Calculated properties

Pb6S3Se2Te in P4/mmm / DFT (PBEsol) / unit cell dimension a 4.296 Å / cell length c 18.19 Å / density 8.038 g/cm^3 / average nearest-neighbor distance 2.999 Å / minimum distance from Se to its nearest neighbors 2.972 Å / longest Se bond length in the first coordination shell 3.038 Å
PZT 50/50 in P4/mmm, #123, at 5 GPa, started as P4/mmm / DFT (PBE) / unit cell dimension a 5.695 Å / cell length c 4.067 Å / density 8.177 g/cm^3 / average nearest-neighbor distance 2.153 Å / minimum distance from Pb to any other atom 2.848 Å
marcasite iron(II) disulfide, +2% biaxial strain in the (001) plane / hybrid DFT (HSE06) / computed energy gap 2.03 eV
RbMg4ScAs4 in P2/m, #10, +3% biaxial strain in the (001) plane / r²SCAN+rVV10 / electron effective mass m* 0.51 m₀
mercury thiogallate in P-42m, #111 / DFT (PBEsol) (remark: doubtful: it includes the strain energy of another functional's geometry) / heat of formation -0.56 eV atom⁻¹
BST50 in P4/mmm, #123, +1% uniaxial strain along [001] / rigid-ion Morse (force field) / V/N 12.5 A^3/atom
hexagonal GST-147 in P-3m1, #164, +1.2% biaxial strain in the (0001) plane / DFT-LDA / computed energy gap 0.17 eV [observed: GeSb4Te7 (amorphous): optical gap 0.5 eV (film, optical transmission)]
Pb2HfTiO6 in I4/m, #87, -1.6% biaxial strain in the (001) plane / PET-MAD-S 1.6+D3(BJ) (machine-learned potential) / V/N 12.7 A^3/atom
CuInSnO4 in Pmc2_1, #26 / DFT (PBEsol) / heat of formation -1.23 eV atom⁻¹
NdFe12C6 in R-3m / DFT (PBE) / heat of formation 0.01 eV atom⁻¹
SrTi2HfO6 in P4/mmm / SevenNet-0 (machine-learned potential) / lowest ω_opt(Γ) (< 0 if imaginary) -187.8 1/cm
1T-hafnium disulfide / PBE+D3(BJ) / density 6.204 g/cm^3 / average nearest-neighbor distance 2.541 Å / unit cell dimension a 3.606 Å / cell length c 5.768 Å / average nearest-neighbor distance at the 6-coordinate Hf site 2.541 Å [observed: density 6.03 g/cm³ (hexagonal, theoretical density), a = 3.64 Å (hexagonal)]
MoTaS4, isolated sheet / DFT-LDA / workfunction 6.21 eV
Ag2HCl in R-3m, #166 / DFT (PBEsol) / V/N 14.6 A^3/atom
RuPtNi2Al8 in C2, #5, +1.12% shear strain between [010] and [100] / DFT (PBE) / average nearest-neighbor distance 2.531 Å / minimum distance from Ru to its nearest neighbors 2.517 Å / longest Ru bond length in the first coordination shell 2.610 Å
InSbSe2 in I4/mcm / MACE-MPA-0 (machine-learned potential) / V/N 29.5 A^3/atom